DFT results

r2SCAN meta-GGA gives S replacing P (site 4 of 5) in monoclinic B$_{6}$P$_{5}$Sb (Cm) (1 in every 10 substituted) a lattice parameter a of 17.02 Å, a b lattice parameter of 3.294 Å, a c of 5.745 Å, a mean dopant–neighbour distance over the 4 closest atoms of 2.022 Å and a change in average atomic volume of -0.070 %.

r2SCAN meta-GGA gives Cl replacing C (site 2 of 3) in orthorhombic Nb$_{8}$C$_{3}$N$_{5}$ (Amm2) (1 in every 6 substituted) a lattice parameter a of 3.006 Å, a b lattice parameter of 11.60 Å, a c of 10.41 Å, a mean dopant–neighbour distance over the 6 closest atoms of 2.371 Å and a change in average atomic volume of 2.283 %.